First-principles data

compound & symmetry & case & method & remark & result \\
\hline
GeSSe & P2$_{1}$/m & - & PBE+D3(BJ) & - & average DOS within approximately ±0.4 eV of the Fermi level 0.188 states/eV per atom \\
Ge2SbInTe5 & P3m1 & -2.4% biaxial strain in the (0001) plane & r²SCAN+rVV10 & - & average DOS within approximately ±0.4 eV of the Fermi level 0.254 states/eV per atom; strain energy per atom 8.092 meV/atom; average in-plane stress (σ$_{xx}$ + σ$_{yy}$)/2 (tensile > 0) -1.751 GPa \\
AuCuAl$_{4}$ & Cccm & +1.2% strain applied along the [100] axis & DFT (PBEsol) & - & average DOS within approximately ±0.4 eV of the Fermi level 0.355 states/eV per atom; strain energy per atom 0.912 meV/atom; uniaxial normal stress (compression negative) 1.066 GPa \\
Hf$_{2}$Ni$_{3}$Si$_{4}$ & Cmce & +3% isotropic strain within the (001) plane & r2SCAN meta-GGA & - & average DOS within approximately ±0.4 eV of the Fermi level 0.391 states/eV per atom; average in-plane stress (σ$_{xx}$ + σ$_{yy}$)/2 (tensile > 0) 9.353 GPa \\
GeSiCSn & P3m1 & at 8 GPa & DFT (PBEsol) & doubtful: the average over energy may be far from the value at the Fermi level itself, and can even change the other way & average DOS within approximately ±0.4 eV of the Fermi level 0.202 states/eV per atom \\
Ti$_{3}$MoS$_{7}$Se & P3m1 & +2.4% strain applied along the [11$\bar{2}$0] axis & WC & doubtful & average DOS within approximately ±0.4 eV of the Fermi level 0.335 states/eV per atom \\
Zr6CN5 & P2/m & +1.2% uniaxial strain along [100] & DFT (PBEsol) & - & average DOS within approximately ±0.4 eV of the Fermi level 0.302 states/eV per atom; strain energy per atom 1.916 meV/atom; uniaxial normal stress (compression negative) 4.540 GPa \\
Ni$_{7}$AuIn$_{4}$ & P$\bar{6}$m2 & at 12 GPa & PW91 & - & average DOS within approximately ±0.4 eV of the Fermi level 0.603 states/eV per atom \\
Cd$_{3}$Ge$_{2}$MgO$_{6}$ & P4mm & - & DFT-LDA & doubtful & average DOS within approximately ±0.4 eV of the Fermi level 0.096 states/eV per atom \\
Hg$_{4}$Cr$_{2}$As$_{3}$I$_{3}$ & Pm & biaxially strained by +1.5% in the (100) plane, cell otherwise fixed & DFT-LDA & - & average DOS within approximately ±0.4 eV of the Fermi level 0.246 states/eV per atom; spin polarisation in the vicinity of the Fermi level 73.08 %; maximum spin magnetic moment on a single atom 4.255 μ_B \\
ordered Hf$_{0.125}$Ti$_{0.875}$Si & Fmmm & +2% isotropic strain within the (100) plane & DFT (PBEsol) & - & average DOS within approximately ±0.4 eV of the Fermi level 0.601 states/eV per atom; strain energy per atom 6.877 meV/atom; average in-plane stress (σ$_{xx}$ + σ$_{yy}$)/2 (tensile > 0) 3.925 GPa \\
FeIr & R$\bar{3}$m & biaxially strained by +3% in the (0001) plane, cell otherwise fixed & DFT (PBEsol) & doubtful: the average over energy may be far from the value at the Fermi level itself, and can even change the other way & average DOS within approximately ±0.4 eV of the Fermi level 0.958 states/eV per atom \\